Crystal	Symmetry	Functional	E − E(Cmmm ordering) [meV per atom]
AlO4W	P-42_1m	PET-MAD-S 1.6 (machine-learned potential)	97.96